When a shorted capacitor of tetragonal (P4mm) BaTiO3 (001) between Pt(001) electrodes (16 cation planes thick, ending in TiO2 below and BaO above, fcc Pt strained to fit the film, abrupt single-domain model, polarized toward the top interface, reached by spontaneous reversal from the opposite polarity, at the interface that the polarization points toward) is calculated with r²SCAN+rVV10 (remark: not checked against measurements), the areal density of contacts between barium in the film and platinum in the electrode is 31.8 per nm², the length of the shortest contact between barium in the film and platinum in the electrode is 3.17 angstrom and the mean contact distance between the film's barium and the electrode's platinum atoms is 3.98 angstrom.
We ran r²SCAN+rVV10 on a polar tetragonal (P4mm) PbTiO3(001) slab between the (001) faces of two short-circuited platinum electrodes (17 cation planes thick, ending in PbO, fcc Pt strained to fit the film, single domain, with Ba in place of all the outermost cations at its top interface, polarized toward the top interface, at the interface that the polarization points toward) (remark: not checked against measurements) and found that its areal density of contacts between barium in the film and platinum in the electrode is 33.2 per nm², its length of the shortest contact between barium in the film and platinum in the electrode is 3.01 angstrom and its mean contact distance between the film's barium and the electrode's platinum atoms is 3.84 angstrom.